{"formula": "Al(N(CH3)2)2I adsorbed on Al/Cu-terminated θ-CuAl2(101)", "xc": "rev-vdW-DF2", "minimum bond length from adsorbed-species aluminum to surface copper [angstrom]": 2.39, "shortest Al_ads–Al_surf distance [angstrom]": 2.84, "minimum bond length from adsorbed-species nitrogen to surface aluminum [angstrom]": 1.99, "longest Al-N bond length in the adsorbate [angstrom]": 2.00, "longest C-N bond length in the adsorbate [angstrom]": 1.49, "d_Al–I of the adsorbed species [angstrom]": 2.55}
{"formula": "O interstitial near the amorphous La₂O₃/amorphous SiO₂ interface", "case": "d = 3.2 Å from interface 1 into a-La₂O₃, first shell: 4 La / 1 O (charge +2), 4 La (charge -2)", "xc": "HISS", "remark": "one site in one model; includes a wider rearrangement of the stack; the defect moves or rebonds away from this site; not converged with the cell's size; its depth differs with its charge; the same calculation in HSE06 missed its lab check", "effective Hubbard correlation energy U of the defect at charge 0 [eV]": 1.02, "effective Hubbard correlation energy U of the defect at charge -1 [eV]": -1.17}
{"formula": "Ru(acac)2(CO)₂* → Ru(acac)(CO)₂* + acac* step on Ru(0001) with 5.7 CO per 100 Å² preadsorbed", "case": "1.59 nm² cell, acac: acetylacetonate", "xc": "optB88-vdW//rev-vdW-DF2", "remark": "the same calculation in rev-vdW-DF2 missed its lab check on clean surfaces' barriers; a lower path may have been missed; any barrier to entering the layer is left out; DFT didn't follow the whole path", "transition-state energy referenced to the vapour-phase reactant [eV]": -1.75}
{"formula": "individual Ag adatom at the Pd(111) B-step with triangular microfacets", "xc": "transition-state theory on PBEsol", "remark": "the same calculation in r2SCAN+rVV10 missed its lab check on barriers; the program warned about an electronic state", "edge-diffusion jump rate per path along the base of the step at 25 °C [s⁻¹]": 660000, "edge-diffusion jump rate per path along the base of the step at 100 °C [s⁻¹]": 1.3e+07, "edge-diffusion jump rate per path along the base of the step at 250 °C [s⁻¹]": 3.8e+08, "edge-diffusion jump rate per path along the base of the step at 400 °C [s⁻¹]": 2.5e+09}
{"formula": "alpha-alumina", "sg": "R3̄c, no. 167", "case": "(V(O)–Ge(Al)) defect complex, net magnetization 0 μB (q = +1), 1 μB (q = 0)", "xc": "DD-r2SCAN", "remark": "such values missed their lab check", "vertical emission energy for radiative electron capture at charge state +1 [eV]": 1.81, "E_abs for electron photoemission to the conduction band from q = 0 (vertical) [eV]": 4.83, "vertical photoluminescence energy for hole capture at charge 0 [eV]": 5.32, "vertical optical transition energy for hole ionization at q = +1 [eV]": 8.34}
{"formula": "hexagonal VSi₂ (vanadium disilicide)", "sg": "P6₂22, no. 180", "case": "O at a vacancy trap on the V sublattice, oxygen with 3 Si in its first coordination shell", "xc": "PBEsol on rescaled r2SCAN geometries", "remark": "not checked against measurements", "interstitial O–vacancy binding energy without zero-point correction (positive = attractive) [eV]": 1.81, "energy released when the vacancy captures an interstitial O atom (positive if exothermic, with r²SCAN zero-point correction) [eV]": 1.84}
{"formula": "In-Ga-O in the amorphous phase (In:Ga at. ratio 1:5)", "case": "hydroxyl's O at interstitial H (charge +1)", "xc": "r2SCAN with half a core hole", "remark": "such values missed their lab check; a learned potential made the glass; some sites include a lasting rearrangement of the glass", "centroid of the O K-edge X-ray absorption spectrum between 528 and 548 eV, broadened by 1 eV, aligned to the experimental peak of ZnO and averaged over the 14 sites where O is coordinated by 2 Ga [eV]": 540.56, "E_centroid (O K-edge XAS, 528–548 eV, 1 eV broadening, calibrated to expt. ZnO peak, avg. of the 5 sites bonded to 2 In + 1 Ga) [eV]": 540.20, "E_centroid (O K-edge XAS, 528–548 eV, 1 eV broadening, calibrated to expt. ZnO peak, avg. of the 9 sites bonded to 1 In + 1 Ga) [eV]": 540.43, "E_centroid (O K-edge XAS, 528–548 eV, 1 eV broadening, calibrated to expt. ZnO peak, avg. of the 4 sites bonded to 1 In + 2 Ga) [eV]": 540.42, "site-averaged O K-edge onset shift ΔE_onset (32 sites, relative to the same atom in the defect-free cell) [eV]": 1.85, "displacement of the oxygen K-edge absorption threshold energy from the same atom's defect-free value, minimum over 32 sites [eV]": 0.58}
{"formula": "Mo₃Si(110) surface reaction MoCl₅* → MoCl₄* + Cl* (Si-terminated slab, 8.9 at./nm² of preadsorbed Si)", "case": "surface cell area 1.35 nm²", "xc": "rev-vdW-DF2", "remark": "this method missed its lab check on clean surfaces' barriers; further bonds break past the saddle", "reverse activation barrier from the separately adsorbed products [eV]": 0.87, "transition-state energy referenced to the vapour-phase reactant [eV]": -2.46, "ΔΔE_TS (covered − clean, each vs. gas phase) [eV]": 1.07}